Computed values

HSE06 run on rubidium lithium zinc telluride (RbLiZnTe2) (#119) (remark: doubtful) finished: directional harmonic mean hole mass ⟨1/mh*⟩⁻¹ = 0.766 mₑ
PBEsol run on bismuth orthoniobate (#13) finished: directional harmonic mean hole mass ⟨1/mh*⟩⁻¹ = 0.887 mₑ
rVV10 run on C18H4F4N4S4 (#2) finished: directional harmonic mean hole mass ⟨1/mh*⟩⁻¹ = 2.744 mₑ
LDA run on BaAuSeF (#129) finished: directional harmonic mean hole mass ⟨1/mh*⟩⁻¹ = 0.391 mₑ, GH = 23.17 GPa, aggregate Young's modulus Y (VRH) = 63.46 GPa, C11 = 138.4 GPa, C12 = 53.95 GPa
r2SCAN run on Sn4Se3Te, sheet, +2.25% biaxial strain in its plane finished: directional harmonic mean hole mass ⟨1/mh*⟩⁻¹ = 0.320 mₑ, strain energy = 6.334 meV/atom, avg. in-plane σ2D (tension > 0) = 0.877 N/m
r2SCAN run on CsRbNiBr5 (Imm2) finished: directional harmonic mean hole mass ⟨1/mh*⟩⁻¹ = 1.391 mₑ, largest local magnetic moment (spin contribution) = 0.892 Bohr magnetons
HSE06+D3 run on C10H14O4Pt (#2), (001)-plane biaxial strain: -0.8% (remark: doubtful) finished: directional harmonic mean hole mass ⟨1/mh*⟩⁻¹ = 2.085 mₑ
MS1 run on Na2FeC5N6H4O3 (#58), -3% (001) biaxial strain, out-of-plane dimension fixed (remark: doubtful) finished: directional harmonic mean hole mass ⟨1/mh*⟩⁻¹ = 5.136 mₑ
r2SCAN run on tin(II) oxide (#31), strained +5.4% in shear between [001] and [010] finished: directional harmonic mean hole mass ⟨1/mh*⟩⁻¹ = 0.715 mₑ
r2SCAN run on Bi2SbAsS6Se2 (#1) (remark: doubtful) finished: directional harmonic mean hole mass ⟨1/mh*⟩⁻¹ = 1.514 mₑ
MVS run on MgAlInGeO6 (#146), at the lattice parameters of MgAlInSnO6 finished: directional harmonic mean hole mass ⟨1/mh*⟩⁻¹ = 2.096 mₑ
rev-vdW-DF2 run on Al2GaPAs2 (Imm2), +4.5% shear strain between [100] and [001] finished: directional harmonic mean hole mass ⟨1/mh*⟩⁻¹ = 0.219 mₑ, strain energy = 7.790 meV/atom, tangential stress = 2.466 GPa
PBEsol run on sodium gold selenide (NaAuSe) (#63) (remark: doubtful: it relaxed to a cell whose proportions differ from the given one's by over 8%) finished: directional harmonic mean hole mass ⟨1/mh*⟩⁻¹ = 0.601 mₑ
TASK run on mazorite (Ba3P2O8) finished: directional harmonic mean hole mass ⟨1/mh*⟩⁻¹ = 2.327 mₑ
PBEsol run on RbInI4O12 (#5), (001)-plane biaxial strain: +0.5% (remark: doubtful) finished: directional harmonic mean hole mass ⟨1/mh*⟩⁻¹ = 2.374 mₑ
r²SCAN+D3(BJ) run on C3H6N10O3 (P1), at 2 GPa finished: directional harmonic mean hole mass ⟨1/mh*⟩⁻¹ = 1.783 mₑ